Calculated properties

r2SCAN predicts that a free-standing 2.11 nm diameter [100] nanowire of Al in Fm-3m (88 atoms per repeat) has a N(E<sub>F</sub>) of 0.374 states/(eV atom).